## monoclinic CoNi<sub>2</sub>Ir<sub>3</sub> (space group C2/m, monoclinic)
DFT-r2SCAN results
mean Bader charge (Co): 0.48 e
mean Bader charge (Ni): 0.25 e
mean Bader charge (Ir): -0.33 e

## xenotime YPO4 (space group I41/amd)
DFT-r2SCAN results
mean Bader charge (Y): 2.35 e
mean Bader charge (P): 3.88 e
mean Bader charge (O): -1.56 e

## V6FeRu (space group Cmmm)
DFT-r2SCAN results
mean Bader charge (V): 0.46 e
mean Bader charge (Fe): -1.04 e
mean Bader charge (Ru): -1.72 e

## monoclinic SrCrO<sub>3</sub> (space group P2<sub>1</sub>/m, monoclinic)
r2SCAN+U results
mean Bader charge (Sr): 1.64 e
mean Bader charge (Cr): 2.05 e
mean Bader charge (O): -1.23 e

## orthorhombic MnTaO<sub>5</sub> (space group Pnma, orthorhombic)
r2SCAN+U results
mean Bader charge (Mn): 2.08 e
mean Bader charge (Ta): 3.08 e
mean Bader charge (O): -1.03 e

## rhombohedral Ba<sub>4</sub>Rh<sub>3</sub>ZrO<sub>12</sub> (space group R-3m, rhombohedral)
DFT-r2SCAN results
mean Bader charge (Ba): 1.62 e
mean Bader charge (Rh): 1.54 e
mean Bader charge (Zr): 2.60 e
mean Bader charge (O): -1.14 e

## Sr3MgGe2O8 (space group P-3m1)
DFT-r2SCAN results
mean Bader charge (Sr): 1.64 e
mean Bader charge (Mg): 1.77 e
mean Bader charge (Ge): 2.41 e
mean Bader charge (O): -1.44 e

## Ti5GaAl4 (space group P4/mmm)
DFT-r2SCAN results
mean Bader charge (Ti): 0.80 e
mean Bader charge (Ga): -0.97 e
mean Bader charge (Al): -0.76 e